First-principles data

With CCSD(T) with measured sublimation enthalpies, we obtain for the reaction MoO2(acac)2(g) + Zn(C2H5)2(g) → Mo(s) + Zn(g) + CHCCCH(g) + 2 C2H4(g) + 6 CO(g) + 7 H2(g) (acac: acetylacetonate) a ΔH(298 K) of reaction of 12.52 eV.